Calculated properties

Compound  Space group  Functional  Remark  Result  measured
bismuth oxysulfide  Pnnm, #58  DFT-HSE06  -  high-frequency relative permittivity 8.75; refractive index n 2.96; birefringence Δn 0.262; sub-gap reflectivity R 0.245; optical polarizability 15.5 Å³ per formula unit  -
barium pyroarsenate  P-1, #2  DFT-r2SCAN  -  high-frequency relative permittivity 2.99; ionic contribution to the dielectric constant 6.23; refractive index n 1.73; birefringence Δn 0.037; sub-gap reflectivity R 0.071; optical polarizability 17.4 Å³ per formula unit  -
LuTa3O9  P21/m  DFT-r2SCAN  has imaginary modes  high-frequency relative permittivity 4.91; refractive index n 2.22; birefringence Δn 0.096; sub-gap reflectivity R 0.143; optical polarizability 21.3 Å³ per formula unit; ωLO,max 945 cm⁻¹  -
Be₂Si₂AsP₃  C2, #5  DFT-r2SCAN  -  high-frequency relative permittivity 8.94; ionic contribution to the dielectric constant 1.12; refractive index n 2.99; birefringence Δn 0.034; sub-gap reflectivity R 0.249; optical polarizability 23.9 Å³ per formula unit  -
Rb₃PdF₅  P4/mbm, #127  DFT-r2SCAN  has imaginary modes  high-frequency relative permittivity 2.30; refractive index n 1.52; birefringence Δn 0.025; sub-gap reflectivity R 0.042; optical polarizability 12.7 Å³ per formula unit; ωLO,max 572 cm⁻¹  -
ZnPtF₆  R-3, #148  DFT-r2SCAN  -  high-frequency relative permittivity 3.02; ionic contribution to the dielectric constant 2.53; refractive index n 1.74; birefringence Δn 0.044; sub-gap reflectivity R 0.073; optical polarizability 9.45 Å³ per formula unit  -
spinel ZFO  Fd-3m, #227  DFT-HSE06  -  high-frequency relative permittivity 4.76; refractive index n 2.18; birefringence Δn 0.000; sub-gap reflectivity R 0.138; optical polarizability 10.0 Å³ per formula unit  refractive index = 2.36 (franklinite, at 589 nm)
chromium trifluoride  R-3c, #167  PBEsol+U  -  high-frequency relative permittivity 2.94; ionic contribution to the dielectric constant 2.91; refractive index n 1.72; birefringence Δn 0.039; sub-gap reflectivity R 0.069; optical polarizability 4.42 Å³ per formula unit  refractive index = 1.582 (at 589 nm, greatest principal value)
silver(II) triflate  P-1, #2  DFT-HSE06  -  high-frequency relative permittivity 2.60; refractive index n 1.61; birefringence Δn 0.279; sub-gap reflectivity R 0.055; optical polarizability 18.5 Å³ per formula unit  -
BaAgSb  P6₃/mmc, #194  r²SCAN and r²SCAN+rVV10  -  high-frequency relative permittivity 12.5; ionic contribution to the dielectric constant 7.16; refractive index n 3.54; birefringence Δn 0.819; sub-gap reflectivity R 0.313; optical polarizability 17.7 Å³ per formula unit  -
yttrium oxyfluoride  Pnma, #62  DFT-r2SCAN  -  high-frequency relative permittivity 3.29; ionic contribution to the dielectric constant 9.88; refractive index n 1.81; birefringence Δn 0.051; sub-gap reflectivity R 0.084; optical polarizability 4.05 Å³ per formula unit  YOF (orthorhombic): refractive index = 1.76 (at 589 nm)
HgCd₂S₃  Cc, #9  DFT-HSE06  -  high-frequency relative permittivity 5.88; refractive index n 2.43; birefringence Δn 0.011; sub-gap reflectivity R 0.173; optical polarizability 22.4 Å³ per formula unit  -
HfV₂O₆  Cm, #8  r²SCAN+U and HSE06  -  high-frequency relative permittivity 5.09; ionic contribution to the dielectric constant 20.9; refractive index n 2.26; birefringence Δn 0.151; sub-gap reflectivity R 0.149; optical polarizability 13.9 Å³ per formula unit  -
Ga2Te2Se  Cc  DFT-HSE06  -  high-frequency relative permittivity 7.78; refractive index n 2.79; birefringence Δn 0.127; sub-gap reflectivity R 0.223; optical polarizability 24.4 Å³ per formula unit  -
Ag₃WO₃F₃  R3, #146  DFT-HSE06  -  high-frequency relative permittivity 3.59; refractive index n 1.90; birefringence Δn 0.162; sub-gap reflectivity R 0.096; optical polarizability 15.5 Å³ per formula unit  -
Gd₆CoCl₁₀  P-1, #2  DFT-HSE06  -  high-frequency relative permittivity 4.90; refractive index n 2.21; birefringence Δn 0.275; sub-gap reflectivity R 0.143; optical polarizability 63.1 Å³ per formula unit  -
AgAlCr₄S₈  F-43m, #216  r²SCAN and PBEsol+U  -  high-frequency relative permittivity 9.75; ionic contribution to the dielectric constant 2.40; refractive index n 3.12; birefringence Δn 0.000; sub-gap reflectivity R 0.265; optical polarizability 45.6 Å³ per formula unit  -
Y2Cu2O5  Pna21  r²SCAN and HSE06  -  high-frequency relative permittivity 3.97; ionic contribution to the dielectric constant 8.18; refractive index n 1.99; birefringence Δn 0.111; sub-gap reflectivity R 0.110; optical polarizability 14.0 Å³ per formula unit  -
Cs2SO4  Pnma  DFT-HSE06  -  high-frequency relative permittivity 2.42; refractive index n 1.56; birefringence Δn 0.006; sub-gap reflectivity R 0.047; optical polarizability 10.9 Å³ per formula unit  refractive index = 1.56 (at 589 nm)
YZn3P3  P63/mmc  DFT-r2SCAN  has imaginary modes  high-frequency relative permittivity 11.8; refractive index n 3.43; birefringence Δn 0.056; sub-gap reflectivity R 0.301; optical polarizability 25.2 Å³ per formula unit; ωLO,max 372 cm⁻¹  -
vanadium antimonate  I4₁md, #109  DFT-HSE06  -  high-frequency relative permittivity 4.57; refractive index n 2.14; birefringence Δn 0.097; sub-gap reflectivity R 0.132; optical polarizability 8.56 Å³ per formula unit  -
Zn(AsF₆)F  Imma, #74  DFT-r2SCAN  -  high-frequency relative permittivity 1.99; ionic contribution to the dielectric constant 3.82; refractive index n 1.41; birefringence Δn 0.035; sub-gap reflectivity R 0.029; optical polarizability 7.51 Å³ per formula unit  -
CaAl₂C₂  P-3m1, #164  DFT-HSE06  -  high-frequency relative permittivity 7.49; refractive index n 2.74; birefringence Δn 0.125; sub-gap reflectivity R 0.216; optical polarizability 10.6 Å³ per formula unit  -
Pd₃V₂S₈  P-3m1, #164  DFT-HSE06  -  high-frequency relative permittivity 7.46; refractive index n 2.73; birefringence Δn 0.370; sub-gap reflectivity R 0.215; optical polarizability 46.9 Å³ per formula unit  -